Calculated properties

Crystal	Symmetry	Case	Theory	Remark	Result
orthorhombic NiCoSi	Pnma	-	LDA	-	mean density of states in a window of roughly ±0.4 eV centred on EF 0.786 states/eV per atom
Ru6Pt	C2/m	neutral C interstitial, 35-atom cell	HSEsol	-	mean density of states in a window of roughly ±0.4 eV centred on EF 0.734 states/eV per atom
trigonal ordered Hf0.5Ti0.5S0.5Se1.5	P3m1	I on the Se site (I_Se) (site 6 of 6), 1 in 18	rVV10	-	mean density of states in a window of roughly ±0.4 eV centred on EF 0.407 states/eV per atom
orthorhombic OsMn4Ge	Cmmm	-	r2SCAN	-	mean density of states in a window of roughly ±0.4 eV centred on EF 0.657 states/eV per atom; spin polarisation in the vicinity of the Fermi level 0.71 %; highest spin magnetic moment among all atomic sites 3.462 Bohr magnetons
hexagonal Al2Cu3Ti	P63/mmc	-	HISS	-	mean density of states in a window of roughly ±0.4 eV centred on EF 0.351 states/eV per atom
trigonal Bi2Sn4Cu5Au	P3m1	-	BEEF-vdW	-	mean density of states in a window of roughly ±0.4 eV centred on EF 0.398 states/eV per atom
ScHfPt	Pnma	Fe substituting for Pt, 1 in 8	HISS	-	mean density of states in a window of roughly ±0.4 eV centred on EF 0.477 states/eV per atom
rhombohedral Al2NiRu4Ti	R-3m	-	r2SCAN	-	mean density of states in a window of roughly ±0.4 eV centred on EF 0.625 states/eV per atom
tetragonal PtLaMg	P4/nmm	Au on the Pt site (Au_Pt), 1 in 8	r2SCAN	-	mean density of states in a window of roughly ±0.4 eV centred on EF 0.672 states/eV per atom
monoclinic ordered Hf0.5Zr0.5AsS	C2	neutral Zr antisite on the Hf site (Zr_Hf), 30-atom cell	HSE06	-	mean density of states in a window of roughly ±0.4 eV centred on EF 0.131 states/eV per atom
rhombohedral ZnCo2RhSc4	R-3m	Ni on the Rh site (Ni_Rh), 1 in 4	PBEsol	-	mean density of states in a window of roughly ±0.4 eV centred on EF 0.607 states/eV per atom; spin polarisation in the vicinity of the Fermi level 0.87 %; M_tot per cell 0.501 Bohr magnetons; highest spin magnetic moment among all atomic sites 0.130 Bohr magnetons
rhombohedral Cr2MnGeS6	R3	P on the S site (P_S) (site 2 of 2), 1 in 18	r2SCAN	-	mean density of states in a window of roughly ±0.4 eV centred on EF 0.233 states/eV per atom; spin polarisation in the vicinity of the Fermi level 48.19 %; M_tot per cell 31.84 Bohr magnetons; highest spin magnetic moment among all atomic sites 4.323 Bohr magnetons
B2 AlNi	-	Mn on the Ni site (Mn_Ni), 1 in 16	HSE06	-	mean density of states in a window of roughly ±0.4 eV centred on EF 0.351 states/eV per atom
tetragonal Al5Ti4	I4/mmm	neutral He interstitial (He_i), 27-atom cell	HSE06	-	mean density of states in a window of roughly ±0.4 eV centred on EF 0.489 states/eV per atom
trigonal Au6SrBa2	P-31m	neutral Sr antisite on the Ba site (Sr_Ba), 27-atom cell	mBEEF	doubtful: the average over energy may be far from the value at the Fermi level itself, and can even change the other way	mean density of states in a window of roughly ±0.4 eV centred on EF 0.336 states/eV per atom
Nb2VCN2	Pm	P substituting for C (site 1 of 2), 1 in 4	PBEsol	-	mean density of states in a window of roughly ±0.4 eV centred on EF 0.451 states/eV per atom